SiC (P6₃mc, no. 186), substitutional Ta on the Si site at the C core of the basal 90° Shockley partial dislocation, 4H polytype, Burgers vector 1/3⟨1-100⟩, line along ⟨11-20⟩, glide plane (0001), core structure: glide set, with the single-period reconstruction, one defect per 12.3 Å of line
functional: HSE06 on r²SCAN geometries
remark: not checked against measurements
most stable charge state (at the core, Fermi level at mid-gap): 0.00 e
most stable charge state (in the bulk, Fermi level at mid-gap): 1 e
transition level above the bulk valence band (+1/0, at the core): 1.56 eV
transition level above the bulk valence band (0/-1, at the core): 1.72 eV
transition level above the bulk valence band (+1/0, in the bulk): 2.51 eV
transition level above the bulk valence band (0/-1, in the bulk): 3.13 eV

Si (Fd-3m, no. 227), interstitial argon atom at a pure-edge Lomer dislocation, Burgers vector 1/2⟨110⟩, line along ⟨110⟩, glide plane (001), core structure: 5/7 ring, one defect per 15.4 Å of line
functional: HSE06 on r²SCAN geometries
remark: not checked against measurements; the crystal between the cell's cores is strongly sheared
most stable charge state (at the core, Fermi level at mid-gap): 0.00 e
most stable charge state (in the bulk, Fermi level at mid-gap): 0.00 e
transition level above the bulk valence band (+2/+1, in the bulk): 0.14 eV
transition level above the bulk valence band (+1/0, in the bulk): 0.29 eV